Computed values

With LAK on r²SCAN geometries, we obtain for an O atom (bonded to 2 Ga and 2 Zn; 2.95 Å from the defect) at an O vacancy holding one H (charge -1; as H on metal; the missing O was bonded to 3 Ga; nearest metals Ga at 1.2 Å, Ga at 1.8 Å, Ga at 2.8 Å, Ga at 2.9 Å and Zn at 3.5 Å) in amorphous ternary oxide containing gallium and zinc in a mole ratio of 2 to 1 (remark: such values missed their lab check; a learned potential made the glass; metals trap two of the electrons) an oxygen-17 quadrupolar coupling C_Q of 1.57 MHz. Calculations on Sb at a substitutional site next to the Si self-interstitial (Sb(Si)–Si(i)) in elemental silicon (total spin moment of 1 μB in the +2 charge state and 0 μB in the +1 charge state) with hybrid DFT (HSE06) (remark: it has rearranged away from the named sites; the pair isn't bound at some charges; such energies were too low in their lab check) yield a photon energy of vertical emission on electron capture at charge +2, if radiative of 0.67 eV, a vertical optical ionization energy, electron to the conduction band, initial charge state +1 of 1.05 eV, a vertical photoluminescence energy for hole capture at charge +1 of 0.09 eV and a vertical valence-band-to-defect transition energy, initial charge +2 of 0.47 eV. Calculations on a Zn atom (bonded to 4 O at 1.96 to 2.04 Å) (the higher in coupling of 2 such) in amorphous In-Zn oxide (In:Zn = 1:2) (defect-free, quenched sample 4) with r²SCAN with semicore states (remark: such values missed their lab check; a learned potential made the glass) yield a ⁶⁷Zn NQCC (C_Q) of 19.7 MHz. Calculations on the pre-reaction complex of the gas-phase protolysis RhF6 + HCOOH → Rh(HCOO)F5 + HF (spin quartet) with ωB97X-D3(BJ) yield a Rh-F internuclear distance for the bond broken in going from reactants to products of 2.04 angstrom, a Mayer bond order of the Rh–F bond broken in the reaction of 0.40, a H-O internuclear distance for the bond broken in going from reactants to products of 1.31 angstrom, a Mayer bond order of the H–O bond broken in the reaction of 0.36, a r(Rh–O) for the bond made in the reaction of 3.66 angstrom and a Mayer bond order of the new Rh–O bond made by the reaction of 0.00. Calculations on the reaction SiH3N(CH3)2* → SiH2N(CH3)2* + H* on Si-terminated PtSi(011) (axes b < a < c) precovered with 3.8 CH2CHCH2 per nm² (simulation cell of 1.58 nm² in the surface plane) with rev-vdW-DF2 (remark: this method missed its lab check on clean surfaces' barriers; any barrier to entering the layer is left out) yield a TS energy vs. gas-phase reactant of -0.05 eV. Calculations on Al(CH3CH(CH3)O)(CH3)F + HF → Al(CH3CH(CH3)O)F2 + CH4 (gas phase) with CCSD(T)//ωB97X-D3(BJ) yield a H(products) − H(reactants) at 298 K of -170.2 kJ/mol. Calculations on the reaction AsH3(g) + CH3* → AsH2* + CH4(g) (exchange with a surface group; the molecule's H atom bonds to the surface group's C atom, and the rest of the molecule stays on the surface) at a surface Ga atom on otherwise clean GaP(001)-2×4 with mixed dimers (a neighbouring P bears H, 2.36 nm² cell) with RPBE//r²SCAN+rVV10 (remark: not checked against measurements) yield an energy of adsorption before reaction, with negative values for bound states of -0.04 eV, an overall reaction energy, from separated reactants to separated products of -0.21 eV, an E_rxn with the gaseous product still adsorbed, relative to the separated reactants of -0.15 eV and a desorption energy of the volatile product of -0.06 eV. With PBEsol ΔSCF on r²SCAN geometries, we obtain for In replacing Ga next to the O self-interstitial (In(Ga)–O(i)) in monoclinic gallium sesquioxide (charge -2, on the O site with 3 Ga at 1.84 to 1.94 Å and the Ga site with 6 O at 1.94 to 2.07 Å, atom: In with 7 O at 2.12 to 2.28 Å, part of the defect) (remark: such values missed their lab check, which had only other elements) an In 3d XPS chemical shift vs. In on the Ga site (q = 0) of -0.87 eV. Calculations on Mg replacing Si next to interstitial Na (Mg(Si)–Na(i)) in alpha-quartz silicon(IV) oxide in P3_221 (charge 0, spin 1/2, about C1 symmetry, nucleus: O with 2 Si at 1.62 Å, 4.82 Å from the atom with the most spin) with hybrid DFT (HSE06) yield a local p-channel spin population (PAW-sphere projection) of 0.011 electrons. Calculations on one impact of a neutral 4 eV Xe atom on bare Pt(111) surface (incident angle 45° (0° = normal), undeflected path 0.89 Å from one Pt and 1.11 Å from a second, both in the topmost layer, sample at 0 K, frame with the highest force on the projectile) with RPBE on r²SCAN geometries (remark: not checked against measurements; one trajectory, not a mean) yield a potential energy V (zero for the slab at rest with the projectile far away) of 2.70 eV. With rev-vdW-DF2, we obtain for the reaction Rh(hfac)(CO)2* → Rh(CF3C(O)CC(CF3)O)(CO)2* + H* on Rh(111) precovered with 5.7 NH per nm² (1.57 nm² cell, hfac: hexafluoroacetylacetonate) (remark: the barrier may be too high, as the path starts above the reactants' lowest state) a carbon-hydrogen distance in the activated complex (bond being broken) of 1.61 angstrom, a magnitude of the imaginary frequency at the transition state in the rigid-slab approximation of 937 cm^-1, a Q_ads^TS (Bader, net) of -1.25 e and a ΔE_ZPE‡ for the forward reaction of -0.24 eV. With BEEF-vdW on rev-vdW-DF2 geometries, we obtain for an ordered monolayer of the thiol C11H22S (R-SH → RS* + ½ H2, R = undec-10-enyl) on pristine Au(111) (remark: not checked against measurements; without the metal adatoms that real thiolates bind; without the herringbone reconstruction; a small difference, which magnifies errors) a ΔE_rxn per additional molecule for a coverage change from 3.92 to 4.58 nm⁻² (exothermic if negative) of -1.0 eV and a ΔE_rxn per additional molecule for a coverage change from 4.58 to 5.49 nm⁻² (exothermic if negative) of 1.4 eV. Calculations on the O-substituted N dangling bond (three Ga back-bonds) near the HfO2/GaN(0001) interface (1.2 Å deep in GaN, interface 2, N-face (000-1) GaN/HfO2) with DFT (r2SCAN) (remark: one site in one model; not checked against measurements) yield a ΔE_rxn for passivation against O2 and N2 molecules at a mid-gap EF of GaN (negative exothermic) of -3.48 eV. Calculations on wurtzite CdSe (P63mc) with Al on 6.25% of the Cd sites (1.1×10²¹ cm⁻³) (periodic array of neutral dopants, at the undoped r2SCAN+rVV10 lattice, no spin-orbit coupling) with TASK on r²SCAN geometries (remark: the same calculation in HSE06 missed its lab check) yield an electron optical effective mass of 0.474 mₑ and a plasma energy Ep without background dielectric screening of 1.79 eV. Calculations on an O atom (bonded to 1 In and 2 Ga; 2.63 Å from the defect) at interstitial H (charge -1; as H on metal; nearest metals Ga at 1.7 Å, Zn at 1.8 Å, Ga at 2.8 Å, Ga at 3.0 Å and Ga at 3.1 Å) in amorphous In-Ga-Zn-O (In:Ga:Zn = 1:4:1) with LAK on r²SCAN geometries (remark: such values missed their lab check; a learned potential made the glass; usually not the lowest form at this charge) yield an oxygen-17 quadrupolar coupling C_Q of 5.75 MHz. With r²SCAN+rVV10, we obtain for perovskite BaTiO3 with 1 La for Ba and 1 Li for Ba in 8 formula units (lowest arrangement found, stress-free, space group P4mm, pseudocubic axes a ≤ b ≤ c) (remark: not checked against measurements; the cell is polar, so this may be a frozen ferroelectric's response; includes local shifts around the defects) an ionic polarisation (point-charge model, formal valences) of 27.9 μC/cm². With r²SCAN+rVV10, we obtain for Sr replacing Cd (SrCd) in wurtzite cadmium monosulfide in P6_3mc a strontium Bader net charge at a total defect charge of 0 of 1.53 e. Calculations on Ge replacing Al next to Y replacing Al (GeAl–YAl) in aluminium nitride (charge 0, spin 1/2, about C1 symmetry, nucleus: Al with 4 N at 1.87 to 1.90 Å, 3.17 Å from the atom with the most spin) with hybrid DFT (HSE06) (remark: this charge is never the stable one; the isotropic part lacks core polarization) yield a ²⁷Al Fermi contact coupling A_iso of 20.5 MHz and a ²⁷Al dipolar hyperfine coupling b (A∥ = a_iso + 2b) of 1.66 MHz. With PBEsol at r²SCAN's lattice, we obtain for N replacing O next to an O vacancy (NO–VO) in zinc monoxide (charge +1, Cs symmetry, local vibrational mode: the highest of 3 found about its light atoms) (remark: its lab check passed, but had no case like this) an ω_harm of 688 cm^-1. Calculations on the reaction Al-O + H2 → Al-H + H-O of one molecule with one Al-O bond in non-crystalline LaAlO3 (for one 1.78 Å Al–O bond chosen for a low-energy transition state, attacked Al bonded to 4 O, leaving O bonded to 3 Al and 1 La at 91°, 92° and 175° to that bond) with PBE0-D3(BJ) on r²SCAN+rVV10 geometries (remark: not checked against measurements; a learned potential made the glass; the search is unsure in glasses with a metal) yield an E(pre-reaction complex) − E(empty glass) − E(free molecule) of -0.08 eV. With optB88-vdW//rev-vdW-DF2, we obtain for Al(CH3)2Cl* dissociation into Al(CH3)2* and Cl* on Al-terminated Al3Ti(110) with 6.4 preadsorbed I atoms per nm² (simulation cell of 1.4 nm² in the surface plane) (remark: the same calculation in rev-vdW-DF2 missed its lab check on clean surfaces' barriers; the layer has a lower arrangement that the search missed; the saddle has no imaginary mode on a rigid slab; the surface itself rearranges; counts from the reactant's rearranged layer; the top may be too high, as its layer is in a higher form than the reactant's; it binds differently on the clean surface; the clean surface's value is doubtful) a coverage-induced shift of the transition-state energy from its clean-surface value, both relative to the gas phase of 1.22 eV. Calculations on monoclinic ZrO2:(N,H) (P21/c, N on 3.12% and H on 3.12% of anion sites) (Zr32O60N2H2 supercell, cell shape and volume relaxed to zero stress) with HSE06 on r²SCAN+rVV10 geometries (remark: not checked against measurements) yield a theoretical Eg (counting any defect levels) of 4.8 eV. Calculations on W at a substitutional site (WGe) in germanium (at the measured lattice, charge -1, spin 1/2, about D2d symmetry, nucleus: Ge with 4 Ge at 2.45 Å, 6.18 Å from the atom with the most spin, mean of 8 alike) with DD-PBE0 on HSE06 geometries yield an atomic spin population (Voronoi partitioning) of -0.001 electrons. With HISS + one-dimensional multiphonon theory with HSE06 coupling, we obtain for Zn replacing Si (ZnSi) in 4H-carborundum (at a hexagonal (h) Si lattice site, total spin moment 1 μB in the -1 charge state and 0 μB in the -2 charge state) (remark: from an extrapolated curve; other routes probably dominate; such values missed their lab check badly, and real capture can be far faster) a direct MPE hole capture cross section at 300 K (initial charge -2) of 1.5e-17 cm². Calculations on a Ga atom (bonded to 4 O at 1.84 to 1.89 Å) in amorphous ternary oxide containing indium and gallium in a mole ratio of 2 to 1 (defect-free, melt-quenched sample 8) with r²SCAN with semicore states (remark: such values missed their lab check; a learned potential made the glass) yield a NQCC C_Q for Ga-71 of -15.6 MHz. With hybrid DFT (HSE06), we obtain for Mn replacing Ga next to the N self-interstitial (Mn(Ga)–N(i)) in gallium mononitride (charge -1, spin 2, about Cs symmetry, nucleus: Ga with 4 N at 1.89 to 1.96 Å, 3.21 Å from the atom with the most spin, mean of 2 alike) a nuclear quadrupole coupling constant (NQCC) of gallium-69 of -14.3 MHz, a η of 0.18, an atomic spin population (Voronoi partitioning) of 0.007 electrons, a site-projected net spin of s character (PAW sphere) of 0.002 electrons, a local p-channel spin population (PAW-sphere projection) of 0.002 electrons and a d-orbital spin population in the atom's PAW sphere of 0.002 electrons. Calculations on gallium and lutetium co-doped AlN, hexagonal BN-like polymorph with planarity enforced, 16.7% and 16.7% of cation sites respectively (zero stress, one Al32Ga8Lu8N48 special quasirandom structure (SQS)) with r²SCAN+rVV10 (remark: the same calculation in HSE06 missed its lab check) yield a theoretical Eg (counting any defect levels) of 2.6 eV. With DFT (r2SCAN), we obtain for a Ga atom (bonded to 4 O; 3.93 Å from the defect) at interstitial H (charge +1; as a hydroxyl; nearest metals Ga at 2.4 Å, Ga at 2.5 Å, In at 2.6 Å, Ga at 2.7 Å and In at 3.0 Å) in amorphous In-Ga-Zn-O (In:Ga:Zn = 1:2:1) (remark: such values missed their lab check; a learned potential made the glass) a NQCC C_Q for Ga-71 of 14.6 MHz and a quadrupole asymmetry parameter η of 0.81. With r²SCAN + harmonic transition-state theory, we obtain for oxygen vacancy near the a-HfO2/a-In3GaZn2O8 interface (2.0 Å into the amorphous In3GaZn2O8 from interface 2, total charge 0, reaction: the O vacancy + H2 → 2 H on its cations) (remark: one path at one site in one model; only one step of a longer route, starting from an intermediate; only H's modes are counted; no tunnelling; not checked against measurements) a factor by which the forward reaction is faster with hydrogen than with deuterium at 125 °C of 3.2, a factor by which the forward reaction is faster with hydrogen than with deuterium at 400 °C of 2.4, a deuterium kinetic isotope effect (kH/kD) for the backward reaction at 125 °C of 2.2 and a deuterium kinetic isotope effect (kH/kD) for the backward reaction at 400 °C of 1.7. With DFT (PBEsol), we obtain for the band of the scissor of CH2 bonded to C and S (one mode per cell) at the reacting site after the step EtSH → SEt* + H* (EtSH dissociates at a bond to H) on bare Cu(111) surface (lateral cell size 0.9 nm²) (remark: not checked against measurements; the product may have lower forms) an out-of-plane IR intensity per cell of 0.0 km/mol. Calculations on an O atom (neighbours Zn at 1.90 Å (which has 4 O), Zn at 1.94 Å (4 O), Zn at 1.95 Å (4 O), Zn at 1.99 Å (4 O)) in amorphous ternary oxide containing gallium and zinc in a mole ratio of 1 to 5 (undefected host, quenched structure no. 7, broadening width 1 eV, energies corrected to reproduce the experimental peak in ZnO) with r²SCAN with half a core hole (remark: such values missed their lab check; a learned potential made the glass) yield an O K-edge XANES onset energy at σ = 0.25 Mb of 531.97 eV, a centre of gravity of the oxygen K-edge X-ray absorption spectrum over 528–548 eV of 539.38 eV, a photon energy of the 1st of 4 absorption maxima at the oxygen K edge of 534.4 eV, an energy of the 2nd of 4 maxima in the oxygen K-edge X-ray absorption spectrum of 537.6 eV, an O K-edge XAS peak energy E_peak (3rd of 4) of 545.2 eV and a location of the 4th of 4 maxima in the O K-edge absorption cross-section of 547.1 eV. With RPBE//rev-vdW-DF2, we obtain for the reaction TiO(CH3CH(CH3)O)3* → TiO(CH3CH(CH3)O)2* + CH3CH(CH3)O* on N/Ti-terminated TiN(100) (remark: this method puts whole depositions too far uphill) a reaction energy at infinite separation of the adsorbed species of 0.32 eV.